* hexagonal Ru2Pt in P-62m, #189: LDA volume 13.6 Å³ per atom
* rhombohedral GeAs2Te4 in R-3m, #166, +2.4% equibiaxial strain in (0001): LDA (remark: without LO-TO splitting) highest Γ-point phonon frequency 188 1/cm
* monoclinic CuHg2GaTe3S in Cm, #8, +1.2% equibiaxial strain in (001): PBEsol calculated band gap 0.00 eV
* wolframite-type MgMoO4 in P2/c, #13: r2SCAN formation energy from the elements -2.49 eV atom⁻¹; vs experiment: MgMoO4 (C2/m): formation enthalpy = -329.9 kcal/mol (298 K)
* tetragonal zircon BiVO4, uniaxially strained by -0.8% along [100]: HSE06 calculated lowest direct bandgap 3.836 eV, E_strain 0.503 meV per atom, uniaxial tensile stress (negative in compression) -1.407 GPa
* hexagonal CsZnSb in P6_3/mmc, #194: PET-MAD-S 1.6 (machine-learned potential) lowest q = 0 optical phonon frequency ν_opt (minus sign if imaginary) 37.11 1/cm, average lattice thermal conductivity at room temperature 2.834 W m-1 K-1, lattice thermal conductivity perpendicular to the c axis at room temperature 3.565 W m-1 K-1, lattice thermal conductivity in the c direction at room temperature 1.371 W m-1 K-1, mean κ_lat of the monoisotopic crystal at room temperature 2.883 W m-1 K-1
* CsTl2I3 in P-3m1: LDA reciprocal of the direction-averaged inverse hole effective mass 0.742 mₑ, G_Hill 7.92 GPa, isotropic Young's modulus in the Voigt–Reuss–Hill (VRH) scheme 21.33 GPa, C11 34.14 GPa, C12 13.17 GPa
* SrB2C2 in P4/mbm: MACE-MPA-0 (machine-learned potential) bulk modulus K 139 GPa
* orthorhombic VNO2F6 in Cmmm, #65, pressure: 3 GPa: HSE06+D3(BJ) calculated lowest direct bandgap 5.180 eV
* cubic BaSrIn in F-43m, #216: HISS bulk modulus K 18 GPa
* tetragonal CuCo2Al3 in P4/mmm, #123: HSE06 bulk modulus K 165 GPa
* As5AlN3P3 in P3m1: LDA (remark: doubtful: it relaxed to a cell whose proportions differ from the given one's by over 8%) volume 18.4 Å³ per atom
* VMoP2 in Imm2: r2SCAN density of states within about 0.2 eV of the Fermi energy 0.509 states/eV per atom, mean magnitude of the group velocity on the Fermi surface 3.857 10⁵ m/s, directionally averaged bare plasma frequency 4.054 eV, orientationally averaged ρλ figure of merit 13.00 10⁻¹⁶ Ω m²
* orthorhombic Ag2HgSiTeSe3 in Pmn2_1, #31: r²SCANh+SOC volume 26.9 Å³ per atom
* orthorhombic NiZnGa in Pmmm, #47: r2SCAN unit-cell edge length a 2.591 Å, b 4.064 Å, cell length c 4.207 Å, crystal density 7.264 g/cm³, avg. NN distance r_NN 2.430 Å
* trigonal GaAlNP in P3m1, #156: MACE-MPA-0+D3(BJ) (machine-learned potential) lowest q = 0 optical phonon frequency ν_opt (minus sign if imaginary) 114.3 1/cm
* rhombohedral Sn2SSe in R-3m, #166: AM05 formation energy from the elements -0.46 eV atom⁻¹
* tetragonal Y2O2BrI in P4mm, #99: SevenNet-l3i5+D3(BJ) (machine-learned potential) volume 22.2 Å³ per atom
* orthorhombic SiSSe in Ima2, #46, +1% equibiaxial strain in (010): SCAN+rVV10 (remark: doubtful: it relaxed to a cell whose proportions differ from the given one's by over 8%) volume 26.6 Å³ per atom
* monoclinic PbNb2O6 in C2/m, #12, +1.5% equibiaxial strain in (001): r²SCAN+rVV10 E_strain 3.930 meV per atom, mean in-plane stress (negative in compression) 2.857 GPa
* L12 TiCo3, (110)-plane biaxial strain: +2.4%, cell clamped out of plane: r2SCAN (remark: doubtful) magnetic moment 0.71 μB per atom
* tetragonal Y3Ru2Au in P4/mmm, #123, uniaxially strained by +3% along [100], zero transverse strain: r2SCAN avg. NN distance r_NN 2.982 Å, minimum distance from Y to its nearest neighbors 2.937 Å, maximum first-shell Y–neighbour separation r_max 3.542 Å
* monoclinic CdAlGaSe2Te2 in C2, #5: PBEsol volume 28.5 Å³ per atom
* orthorhombic Ga2SSe2 in Imm2, #44: HSE06 electron band mass 0.20 mₑ